First-principles data

free-standing single layer of 1T-PtS2 with one adsorbed nickel atom; r²SCAN+rVV10 (remark: the same atoms are lower as another defect; not checked against measurements); E_f(q = 0), μ_Ni = μ(fcc Ni): 1.91 eV
Mo((CH3)3CN)2(N(CH3)2)2/SiH3Cl thermal ALD process for MoSi2 on the Si-terminated (112) surface of tetragonal MoSi2, doses: 10 Pa for 2 s then 100 Pa for 10 s, with 5 s purges; a mean-field microkinetic model on r²SCAN+rVV10//rev-vdW-DF2 (worse than guessing on published processes) (remark: this model missed its lab check; growth from the precursor alone may be false; the model has no sink for the precursor's carbon, so any that stays limits growth; saturation is unsure, as dense layers rebuild the surface; no growth of MoSi2, with solid Si3N4 favoured; that may be false, as this functional puts deposition too far uphill); net areal density of Mo atoms added per cycle at 100 °C: 0.00 atoms/nm²; net areal density of Si atoms added per cycle at 100 °C: 0.00 atoms/nm²; net areal density of Mo atoms added per cycle at 400 °C: 0.00 atoms/nm²; net areal density of Si atoms added per cycle at 400 °C: 0.00 atoms/nm²
regular Si-Si bond with added H and OH near the interface of nitrided SiO2 on Si(001), located in Si, interface 1 at a distance of 1.2 Å; HSE06 hybrid DFT (remark: one site in one model; shallow levels aren't counted; a lower structure may be missing); single stable charge state over the full range of EF in the Si gap: 0.00 e
HfZrO4 (Pc), C on O's site next to Si on Hf's site, polar orthorhombic phase, Hf and Zr in alternate (001) planes, charge +4, at a 4-fold site of O, C1 symmetry, local vibrational mode: the 3rd highest of 5, mainly a stretch of O-Si; HSE06 at r²SCAN's lattice (remark: its lab check passed, but had no case like this); harmonic frequency: 909 cm^-1
Co(CO)4* fragmentation step giving Co(CO)3* + CO* on an Co(0001) slab; harmonic transition-state theory on optB88-vdW//rev-vdW-DF2 (remark: the same calculation in rev-vdW-DF2 missed its lab check on barriers; a ligand is bound by another atom than usual; it probably has a faster way to split; further bonds break past the saddle); 200 °C forward rate constant, log10(k/s⁻¹): 11.0; 300 °C forward rate constant, log10(k/s⁻¹): 11.4; 400 °C forward rate constant, log10(k/s⁻¹): 11.7; log10 of the reverse rate constant in s⁻¹ at 300 °C, per site at unit coverages: 8.8
tmeda adsorbed on Ni-terminated δ-Ni2Si(100) (axes b < a < c), tmeda: tetramethylethylenediamine; detailed balance with unit sticking on optB88-vdW//rev-vdW-DF2 (remark: the same calculation in rev-vdW-DF2 missed its lab check on binding energies); log₁₀ of the desorption rate coefficient in s⁻¹ at 200 °C: -6.5; log₁₀ of the desorption rate coefficient in s⁻¹ at 300 °C: -2.0; log₁₀ of the desorption rate coefficient in s⁻¹ at 400 °C: 1.1
amorphous In-Ga-Zn oxide (In:Ga:Zn = 2:1:1), O atom (of a hydroxyl; neighbours In at 2.22 Å (which has 5 O), In at 2.30 Å (6 O), In at 2.45 Å (6 O); H at 0.986 Å; 0.99 Å from the defect) at interstitial H (charge +1; as a hydroxyl; nearest metals In at 2.6 Å, Ga at 2.6 Å, In at 2.6 Å, Ga at 2.6 Å and In at 2.9 Å); r²SCAN with a full core hole (remark: such values missed their lab check; a learned potential made the glass; includes a lasting rearrangement of the glass); E_onset(with defect) − E_onset(without defect) for the same atom's O K-edge absorption: 1.57 eV; centre-of-gravity shift of the O K-edge absorption spectrum with respect to the same atom in the defect-free cell: 0.72 eV
loss of PH3⁺ from gaseous W(CO)(PH3)⁺ to leave neutral W(CO); ωB97M-V//ωB97X-D3(BJ) (remark: not checked against measurements; a ground state's spin is unsure); ΔE_diss(0 K): 5.12 eV
InGaZnO4 in a low-density amorphous state at 5.53 g/cm³, O atom (bonded to 1 In and 2 Zn; 3.31 Å from the defect) at an O vacancy (charge 0; the missing O was bonded to 1 In, 2 Ga and 1 Zn; nearest metals Ga at 1.7 Å, Zn at 1.8 Å, In at 2.4 Å, Ga at 2.5 Å and Ga at 3.4 Å); r2SCAN meta-GGA (remark: not checked against measurements; a learned potential made the glass; with the core hole its sign may differ); initial-state O 1s binding energy relative to the average for oxygen in the defect-free film: -0.36 eV; initial-state contribution to the O 1s binding energy shift, referenced to the same atom with no defect present: 0.03 eV
gaseous TiCl3(OtBu)⁺, doublet, cation of: (tert-butoxo)trichlorotitanium; ωB97X-D3(BJ) (remark: the ion is at best metastable); max. bond angle Cl-Ti-O: 110 °
gaseous Ir(hfac)(C2H4)⁻, anion of: (ethylene)(hexafluoroacetylacetonato)iridium; ωB97M-V//ωB97X-D3(BJ); ground state multiplicity M: 2
Ni + Cs system (two neutral atoms in free space), lowest state found, impact parameter b = 0, vs. Ecm; scalar-relativistic CCSD(T) (remark: not checked against measurements; less sure, as one determinant describes the pair poorly); r_min at 1 eV: 2.000 Å; r_min at 3000 eV: 0.4553 Å
cubic diamond (C), C(i), charge -2, atom: C with 4 C at 1.33 to 1.60 Å, part of the defect; PBEsol ΔSCF on r²SCAN geometries (remark: such values missed their lab check); change in carbon 1s binding energy from its perfect-crystal value: -3.93 eV
hydrogen interstitial (H_i) in amorphous In-Zn oxide with In:Zn = 1:2, charge -1 (hydroxyl), O–Zn bond length 1.99 Å, O–In 2.23 and 2.35 Å, H to next O 1.8 Å; r2SCAN meta-GGA (remark: a learned potential made the glass; this method's wavenumbers just missed their lab check); harmonic vibrational frequency of the O-H stretch: 3372 cm^-1; r(O–H): 0.980 Å; Bader charge on H: 0.58 e
the reaction cyclo[C(CCH)CHCHCHCHCH]* → cyclo[C(CCH)CCHCHCHCH]* + H* on Mo(110) precovered with 10.7 O per nm², 1.12 nm² cell; optB88-vdW//rev-vdW-DF2 (remark: the same calculation in rev-vdW-DF2 missed its lab check on clean surfaces' barriers; the layer rearranges into a higher form than its reference, and a lower one may exist; the layer has a lower arrangement that the search missed); forward activation barrier from the adsorbed reactant: 1.47 eV
2H-MoTe2 (P63/mmc) substitutionally doped with arsenic to 5.4×10²⁰ cm⁻³ (2.08% of the tellurium sites), layered bulk, neutral dopants in a periodic supercell, undoped r2SCAN+rVV10 lattice parameters, without SOC; LAK on r²SCAN+rVV10 geometries (remark: not checked against measurements; the sampled k-points may miss some valleys); Fermi level position below the valence band maximum of the undoped host at the same hole concentration with a jellium background: 0.121 eV